Formula; System; Method; Remark; Result
Al₂O₃ glass; reaction Al-O + HBr → Al-Br + H-O of one molecule with one Al-O bond, one bond chosen as representative, 1.74 Å long, coordination 4 O at the attacked Al and 3 Al at the leaving O, angles to the bond at that O 114° and 116°; PBE0-D3(BJ) on r²SCAN+rVV10 geometries; "a learned potential made the glass; the attacked bond doesn't fully break"; computed supercell band gap at Γ in the product state 5.66 eV
hydrogenated amorphous silicon, with 10% H (modelled as H12Si108); reaction Si-Si + NH3 → Si-NH2 + H-Si of one molecule with one Si-Si bond, at one 2.48 Å bond picked for a low transition state, with the attacked Si bonded to 1 H and 3 Si, and the leaving Si to 4 Si at angles of 101°, 118° and 126° to the bond; r²SCAN+rVV10; a learned potential made the glass; "computed gamma-point energy gap of the simulation cell before exposure to the molecule 1.17 eV; computed Eg(Γ) of the cell in the reactant complex 1.05 eV; computed supercell band gap at Γ in the product state 1.14 eV"
amorphous Si₄₀C₄₄H₆₀ (SiC:H, [H] = 42 at.%); reaction Si-CH3 + HCl → Si-Cl + CH4 of one molecule with one Si-CH3 bond, at one 1.88 Å bond picked for a low transition state and as typical, with the attacked Si bonded to 4 C, and the leaving C to 3 H and 1 Si at angles of 106°, 108° and 120° to the bond; PBE0-D3(BJ) on r²SCAN+rVV10 geometries; "the glass is a bond-switching model; a higher saddle may lie on the way"; computed gamma-point energy gap of the simulation cell at the TS geometry 4.33 eV
HfAl₂O₅ glass; reaction Hf-O + HF → Hf-F + H-O of one molecule with one Hf-O bond, for one 2.12 Å bond chosen for a low-energy transition state, attacked Hf bonded to 6 O, leaving O bonded to 2 Al and 1 Hf at 100° and 106° to that bond; r²SCAN+rVV10; a learned potential made the glass; computed gamma-point energy gap of the simulation cell before exposure to the molecule 4.72 eV
a-SiO₂ (normal density, bond-switching model); reaction Si-O + NH3 → Si-NH2 + H-O of one molecule with one Si-O bond, one site picked for a low-lying product, d(Si–O) = 1.64 Å, ∠Si–O–Si = 143°, attacked Si bound to 4 O, leaving O to 2 Si; PBE0-D3(BJ) on r²SCAN+rVV10 geometries; the glass is a bond-switching model; "computed gamma-point energy gap of the simulation cell before exposure to the molecule 8.31 eV; computed Eg(Γ) of the cell in the reactant complex 6.39 eV; computed gamma-point energy gap of the simulation cell at the TS geometry 6.92 eV; computed supercell band gap at Γ in the product state 7.41 eV"
amorphous Ta2O5; reaction Ta-O + H2O → Ta-OH + H-O of one molecule with one Ta-O bond, at one 2.05 Å bond picked as typical, with the attacked Ta bonded to 6 O, and the leaving O to 3 Ta at angles of 108° and 124° to the bond; PBE0-D3(BJ) on r²SCAN+rVV10 geometries; "a learned potential made the glass; the attacked bond doesn't fully break; a higher saddle may lie on the way"; computed gamma-point energy gap of the simulation cell at the TS geometry 5.48 eV
amorphous Si4O5N2; reaction Si-N + HF → Si-F + H-N of one molecule with one Si-N bond, at one 1.62 Å bond picked for a low transition state, with the attacked Si bonded to 3 N and 1 O, and the leaving N to 2 Si at an angle of 142° to the bond; r²SCAN+rVV10; a learned potential made the glass; "computed gamma-point energy gap of the simulation cell before exposure to the molecule 3.99 eV; computed Eg(Γ) of the cell in the reactant complex 4.36 eV"
organosilicate glass (SiCOH) with one methyl group to three Si (modelled as Si30C10O55H30); reaction Si-CH3 + HCl → Si-Cl + CH4 of one molecule with one Si-CH3 bond, at one 1.84 Å bond picked for a low transition state, with the attacked Si bonded to 3 O and 1 C, and the leaving C to 3 H and 1 Si at angles of 111°, 111° and 111° to the bond; PBE0-D3(BJ) on r²SCAN+rVV10 geometries; the glass is a bond-switching model; "computed gamma-point energy gap of the simulation cell before exposure to the molecule 7.95 eV; computed Eg(Γ) of the cell in the reactant complex 7.98 eV; computed gamma-point energy gap of the simulation cell at the TS geometry 6.37 eV; computed supercell band gap at Γ in the product state 8.07 eV"
HfO₂ glass; reaction Hf-O + HF → Hf-F + H-O of one molecule with one Hf-O bond, single reaction site picked for a low TS: breaking bond 2.08 Å, first shell of attacked Hf 6 O, first shell of leaving O 3 Hf, angles to the bond at leaving atom 106° and 147°; PBE0-D3(BJ) on r²SCAN+rVV10 geometries; "a learned potential made the glass; the molecule falls apart with no barrier; the attacked bond doesn't fully break"; computed supercell band gap at Γ in the product state 6.50 eV
organosilicate glass (SiCOH) with two methyl groups to three Si (modelled as Si27C18O45H54); reaction Si-CH3 + NH3 → Si-NH2 + CH4 of one molecule with one Si-CH3 bond, at one 1.84 Å bond picked as typical, with the attacked Si bonded to 3 O and 1 C, and the leaving C to 3 H and 1 Si at angles of 109°, 110° and 113° to the bond; PBE0-D3(BJ) on r²SCAN+rVV10 geometries; the glass is a bond-switching model; "computed gamma-point energy gap of the simulation cell before exposure to the molecule 7.88 eV; computed Eg(Γ) of the cell in the reactant complex 7.00 eV; computed gamma-point energy gap of the simulation cell at the TS geometry 6.62 eV; computed supercell band gap at Γ in the product state 7.08 eV"
Hf₂Si₂O₅N₂ glass; reaction Hf-N + HF → Hf-F + H-N of one molecule with one Hf-N bond, for cleavage of one typical Hf–N bond of length 2.22 Å, Hf center bound to 3 O and 4 N, departing N bound to 4 Hf, angles at N of 94°, 112° and 113° to the bond; PBE0-D3(BJ) on r²SCAN+rVV10 geometries; a learned potential made the glass; computed gamma-point energy gap of the simulation cell before exposure to the molecule 4.85 eV
GeSe₂ glass; reaction Se-Se + HF → Se-F + H-Se of one molecule with one Se-Se bond, at one 2.36 Å bond picked as typical, with the attacked Se bonded to 1 Se and 1 Ge, and the leaving Se to 1 Ge and 1 Se at an angle of 98° to the bond; r²SCAN+rVV10; "a learned potential made the glass; the attacked bond doesn't fully break; a higher saddle may lie on the way"; computed gamma-point energy gap of the simulation cell at the TS geometry 1.17 eV